Calculated properties

Q: What does r2SCAN+rVV10 give for a neutral oxygen vacancy (VO) (next to 1 Ge, 1 Si and 1 Ti) in Ti2SiGeO8 in Immm (36-atom cell, from the pure elements) (remark: doubtful: it includes the strain energy of another functional's geometry)?
A: The defect formation energy is 4.9 eV.

Task: estimate the GGA-PBE result for beta-TaNO in P21/c.
Answer: energy of formation -1.9 eV/atom